First-principles data

interstitial H near the interface of HfO2/SiO2 on Si(001) (model 2), 0.6 Å into the Si from interface 4, the lower (001) face of Si against SiO2, bonded to 1 O at charge +1, bonded to 1 Hf + 1 Si at charge -1 by HSE06 (remark: one site in one model; one charge is only metastable; its depth differs with its charge; this method missed its lab check; includes rebonding) → vertical level above valence band of Si (charge 0 to +1) -0.12 eV, relaxation energy after the vertical transition (charge 0 to +1) 1.95 eV, mass-weighted displacement ΔQ between the charge states (+1/0) 9.4 amu^½ Å
Si monovacancy near the interface between Si2N2O and Si(001), site with 4 bonded Si neighbours, 3.5 Å into Si from interface 1 by HSE06 (remark: one site in one model; one charge is only metastable; a nearby site is lower; a lower state of another sort isn't counted; a broken-symmetry spin state; this method missed its lab check) → vertical level above valence band of Si (charge +2 to +1) -0.13 eV, relaxation energy after the vertical transition (charge +2 to +1) 0.15 eV, mass-weighted displacement ΔQ between the charge states (+2/+1) 2.3 amu^½ Å
Si monovacancy near the interface between Si3N4 and Si(001), site bonded to 2 N + 2 Si, 1.2 Å into Si from interface 1 by HSE06 (remark: one site in one model; one charge is only metastable; the defect moves or rebonds away from this site; includes a wider rearrangement of the stack; its rebonding leaves an atom further out short of a bond; this method missed its lab check) → vertical level above valence band of Si (charge -2 to -1) 1.07 eV, relaxation energy after the vertical transition (charge -2 to -1) 0.49 eV, mass-weighted displacement ΔQ between the charge states (-1/-2) 3.1 amu^½ Å
a Si vacancy near the interface of Si4O5N2 on Si(001), 3.3 Å into the Si from interface 2, at a site bonded to 4 Si by HSE06 (remark: one site in one model; a metastable level; includes a wider rearrangement of the stack; the carrier is trapped on other atoms nearby; its rebonding leaves an atom further out short of a bond; not converged with the cell's size; a broken-symmetry spin state; this method missed its lab check) → vertical level above valence band of Si (charge 0 to -1) 1.28 eV, relaxation energy after the vertical transition (charge 0 to -1) 0.14 eV, vertical level above valence band of Si (charge -1 to 0) 0.94 eV, relaxation energy after the vertical transition (charge -1 to 0) 0.20 eV, mass-weighted displacement ΔQ between the charge states (0/-1) 2.4 amu^½ Å
a Si vacancy near the interface of SiO2 on Si(001) (model 3), 4.9 Å into the Si from interface 1, at a site bonded to 4 Si by HSE06 (remark: one site in one model; a nearby site is lower; a lower state of another sort isn't counted; a broken-symmetry spin state; this method missed its lab check) → vertical level above valence band of Si (charge 0 to -1) 0.86 eV, relaxation energy after the vertical transition (charge 0 to -1) 0.20 eV, vertical level above valence band of Si (charge -1 to 0) 0.48 eV, relaxation energy after the vertical transition (charge -1 to 0) 0.18 eV, mass-weighted displacement ΔQ between the charge states (0/-1) 1.9 amu^½ Å